First-principles data

[band alignment in G0W0 (on r2SCAN's bands)] RbAlTe₂ (110) surface [I4/mcm], against: water: margin for making hydrogen at pH 7 by G0W0 = 3.08 eV, margin for making oxygen at pH 7 by G0W0 = -0.90 eV, limiting margin for splitting neutral water by G0W0 = -0.90 eV
[band alignment in G0W0 (on r2SCAN's bands)] RbPb₂IBr₄ (102) surface [I4/mcm], against: water (remark: about 0.8 eV less on a face of like energy): margin for making hydrogen at pH 7 by G0W0 = 0.64 eV, limiting margin for splitting neutral water by G0W0 at the most stable face = 0.64 eV